Simulation summary

According to RPBE, Cu3GeS4 in I-42m (slab: large) (remark: −0.28 eV and +0.02 eV on other faces) has an E_ads(COOH) − E_ads(HCOO) (RPBE) of 0.07 eV.